First-principles data

Within r2SCAN, Ag2AlBS4 (space group I-4) (at 300 K) is found to have a lattice thermal conductivity along the a axis within a single 100 nm grain of 1.1 W/(m·K), a phonon thermal conductivity in the b direction inside one 100 nm grain of 1.1 W/(m·K) and a lattice thermal conductivity along the c axis within a single 100 nm grain of 1.0 W/(m·K). CuAl₂AsSe₂ (space group I4̄m2, #119) (at 300 kelvin) was studied in r2SCAN, where its lattice thermal conductivity along the a axis within a single 100 nm grain equals 5.3 W/(m·K), its phonon thermal conductivity in the b direction inside one 100 nm grain equals 5.3 W/(m·K) and its lattice thermal conductivity along the c axis within a single 100 nm grain equals 1.8 W/(m·K). Within r2SCAN+U, Ag2NiMnO4 (space group P2/m) (at 300 K) is found to have a lattice thermal conductivity along the a axis within a single 100 nm grain of 12 W/(m·K), a phonon thermal conductivity in the b direction inside one 100 nm grain of 18 W/(m·K) and a lattice thermal conductivity along the c axis within a single 100 nm grain of 12 W/(m·K). BaVTeO₆ (space group P3̄1c, #163) (at 600 kelvin) was studied in r2SCAN, where its lattice thermal conductivity along the a axis within a single 100 nm grain equals 2.2 W/(m·K), its phonon thermal conductivity in the b direction inside one 100 nm grain equals 2.2 W/(m·K) and its lattice thermal conductivity along the c axis within a single 100 nm grain equals 1.1 W/(m·K). Ta3Ge (space group P42/n) (at 300 K) was studied in r2SCAN (remark: metallic, and in good metals electrons carry most of the heat; the lattice part leaves out scattering by electrons, so may be too high), where its lattice thermal conductivity along the a axis within a single 100 nm grain equals 3.6 W/(m·K), its phonon thermal conductivity in the b direction inside one 100 nm grain equals 3.6 W/(m·K) and its lattice thermal conductivity along the c axis within a single 100 nm grain equals 4.9 W/(m·K). Ni2PdO4 (space group Cmmm) (at 600 K) was studied in r2SCAN+U, where its lattice thermal conductivity along the a axis within a single 100 nm grain equals 3.4 W/(m·K), its phonon thermal conductivity in the b direction inside one 100 nm grain equals 3.6 W/(m·K) and its lattice thermal conductivity along the c axis within a single 100 nm grain equals 9.9 W/(m·K). CrRhBr6 (space group C2) (at 600 K) was studied in r2SCAN+U+rVV10, where its lattice thermal conductivity along the a axis within a single 100 nm grain equals 2.2 W/(m·K), its phonon thermal conductivity in the b direction inside one 100 nm grain equals 2.1 W/(m·K) and its lattice thermal conductivity along the c axis within a single 100 nm grain equals 0.54 W/(m·K). Within r2SCAN+U+rVV10, nickel sulphate (NiSO₄) (space group P2₁/m, #11) (at 300 kelvin) is found to have a lattice thermal conductivity along the a axis within a single 100 nm grain of 7.2 W/(m·K), a phonon thermal conductivity in the b direction inside one 100 nm grain of 4.9 W/(m·K) and a lattice thermal conductivity along the c axis within a single 100 nm grain of 1.5 W/(m·K).